With DFT-r2SCAN, we obtain for a (010)-oriented surface of monoclinic B$_6$Ca$_2$O$_{11}$ in #14 (terminated by O over Ca, O and BO) a theoretical band gap at the surface of 5.46 eV.
With DFT-r2SCAN, we obtain for a (100)-oriented surface of dreyerite (BiO$_4$V) (terminated by O over BiVO$_2$) a theoretical band gap at the surface of 2.86 eV.
Calculations on a (001)-oriented surface of tetragonal AgAl$_3$As$_2$Te$_2$ in #115 (terminated by a half-occupied layer of Ag over Te) with r2SCAN+rVV10 yield a theoretical band gap at the surface of 1.12 eV.
With r2SCAN+U, we obtain for a (111)-oriented surface of orthorhombic CoCuF$_4$ in #65 (terminated by 2 F over CuCo) a theoretical band gap at the surface of 0.50 eV.
Calculations on a (21$\bar{1}$)-oriented surface of monoclinic GaIn$_7$O$_{12}$ in #15 (terminated by 3 O over 2 O) with DFT-r2SCAN yield a theoretical band gap at the surface of 1.37 eV.
With r2SCAN+rVV10, we obtain for the (110) surface of Mg4Te3S in Pmn21 (ending in Te over Mg and Te) a theoretical band gap at the surface of 3.07 eV.
With r2SCAN+rVV10, we obtain for the (1-10) surface of C7H12Li2O11S in P-1 (ending in Li over O and H) a theoretical band gap at the surface of 2.91 eV.
Calculations on the (001) surface of MnGeO3 in C2/c (ending in O over O and O) with r2SCAN+U yield a theoretical band gap at the surface of 1.31 eV.